Computed values

Within rev-vdW-DF2 + harmonic transition-state theory, inward hopping of O atoms at the RuAl(110) surface with Al/Ru termination (most weakly bound atom of a 5.3 atoms/nm² O adlayer (4 per cell), the rest remaining adsorbed, from its most stable subsurface site within 2.15 Å of the surface to its most stable site at a depth of 2.15–4.3 Å) (remark: not checked against measurements) is found to have a log₁₀[k(200 °C)/s⁻¹] of -5.7, a log₁₀[k(300 °C)/s⁻¹] of -2.5 and a log₁₀[k(400 °C)/s⁻¹] of -0.2.
Within r2SCAN on HSE06 geometries, magnesium incorporated on the silicon sublattice adjacent to oxygen at an interstitial site (Mg<sub>Si</sub>–O<sub>i</sub>) in beta-silicon nitride (charge -1, spin 1/2, about Cs symmetry, nucleus: N with 3 Si at 1.74 Å, 2.97 Å from the atom with the most spin) is found to have a ¹⁴N NQCC of -2.36 MHz and an atomic spin population (Voronoi partitioning) of 0.018 electrons.